At the PBE0-D3(BJ) level, the gas-phase reaction MoF5(NEtMe) → MoF5 + NEtMe shows a R(Mo-N_LG) in the reactant, LG = leaving group of 1.909 angstrom, a total Wiberg-Mayer bond order to the leaving ligand of 1.14, a relaxed force constant (1/compliance constant) of the scissile bond of 386 N/m, a Q_Bader(L), L = leaving ligand, reactant geometry of -0.08 e and an unrelaxed electronic dissociation energy of 311 kJ/mol. At the PBE0-D3(BJ) level, the gas-phase reaction Mo(NEtMe)4 → Mo(NEtMe)3 + NEtMe shows a R(Mo-N_LG) in the reactant, LG = leaving group of 1.934 angstrom, a total Wiberg-Mayer bond order to the leaving ligand of 0.99, a relaxed force constant (1/compliance constant) of the scissile bond of 341 N/m, a Q_Bader(L), L = leaving ligand, reactant geometry of -0.47 e and an unrelaxed electronic dissociation energy of 376 kJ/mol. According to PBE0-D3(BJ), the gas-phase reaction MoO2Cl2(NH2Me) → MoO2Cl2 + MeNH2 has a R(Mo-N_LG) in the reactant, LG = leaving group of 2.285 angstrom, a total Wiberg-Mayer bond order to the leaving ligand of 0.36, a relaxed force constant (1/compliance constant) of the scissile bond of 108 N/m, a Q_Bader(L), L = leaving ligand, reactant geometry of 0.18 e and an unrelaxed electronic dissociation energy of 153 kJ/mol. At the PBE0-D3(BJ) level, the gas-phase reaction MoF5(NHtBu) → MoF5 + NHtBu shows a R(Mo-N_LG) in the reactant, LG = leaving group of 1.912 angstrom, a total Wiberg-Mayer bond order to the leaving ligand of 1.19, a relaxed force constant (1/compliance constant) of the scissile bond of 376 N/m, a Q_Bader(L), L = leaving ligand, reactant geometry of -0.13 e and an unrelaxed electronic dissociation energy of 329 kJ/mol. At the PBE0-D3(BJ) level, the gas-phase reaction MoCl5(NH2) → MoCl5 + NH2 shows a R(Mo-N_LG) in the reactant, LG = leaving group of 1.928 angstrom, a total Wiberg-Mayer bond order to the leaving ligand of 1.18, a relaxed force constant (1/compliance constant) of the scissile bond of 316 N/m, a Q_Bader(L), L = leaving ligand, reactant geometry of -0.21 e and an unrelaxed electronic dissociation energy of 250 kJ/mol. At the PBE0-D3(BJ) level, the gas-phase reaction MoCl2(NH2)3 → MoCl2(NH2)2 + NH2 shows a R(Mo-N_LG) in the reactant, LG = leaving group of 1.928 angstrom, a total Wiberg-Mayer bond order to the leaving ligand of 1.05, a relaxed force constant (1/compliance constant) of the scissile bond of 345 N/m, a Q_Bader(L), L = leaving ligand, reactant geometry of -0.39 e and an unrelaxed electronic dissociation energy of 339 kJ/mol. At the PBE0-D3(BJ) level, the gas-phase reaction MoCl3(NH2)2 → MoCl3(NH2) + NH2 shows a R(Mo-N_LG) in the reactant, LG = leaving group of 1.911 angstrom, a total Wiberg-Mayer bond order to the leaving ligand of 1.08, a relaxed force constant (1/compliance constant) of the scissile bond of 377 N/m, a Q_Bader(L), L = leaving ligand, reactant geometry of -0.35 e and an unrelaxed electronic dissociation energy of 344 kJ/mol. At the PBE0-D3(BJ) level, the gas-phase reaction Mo(NtBu)2(NH2)2 → Mo(NtBu)2(NH2) + NH2 shows a R(Mo-N_LG) in the reactant, LG = leaving group of 1.961 angstrom, a total Wiberg-Mayer bond order to the leaving ligand of 0.91, a relaxed force constant (1/compliance constant) of the scissile bond of 329 N/m, a Q_Bader(L), L = leaving ligand, reactant geometry of -0.49 e and an unrelaxed electronic dissociation energy of 381 kJ/mol.